First-principles data

| Crystal | Space group | Case | Method | On-site force constant of Te (in any direction) [eV/Å²] |
|---|---|---|---|---|
| diamond cubic Si | Fd-3m | Te on Si's site, charge +2 | HSE06 | 10.3 |
| 3C-SiC | F-43m | Te on C's site, charge +2 | r2SCAN | 26.2 |